Calculations on MnN (manganese mononitride) in I4/mmm with r²SCAN yield an enthalpy of formation of -0.49 eV atom⁻¹. With r2SCAN+U, we obtain for V7SiO20 in P1 (spin-unpolarized) an enthalpy of formation of -2.26 eV atom⁻¹. Calculations on YMnBi2 in P-3m1 with r²SCAN yield an enthalpy of formation of -0.48 eV atom⁻¹. Calculations on HfNb2AlC2 in P6_3/mmc with r²SCAN yield an enthalpy of formation of -0.76 eV atom⁻¹.